Computed values

α-cristobalite SiO2(101) terminated by 4.9 non-geminal single silanol groups per nm², reaction O-H* + VO(OiPr)3 → O-V(OH)(OiPr)3* (addition across a double bond), 1.63 nm² cell
functional: RPBE//r2SCAN+rVV10
remark: not checked against measurements
reactant adsorption energy (negative if bound): 0.11 eV
energy of the product relative to the separated reactants: 1.04 eV
reaction energy relative to the separated reactants, product at the best site found: 0.74 eV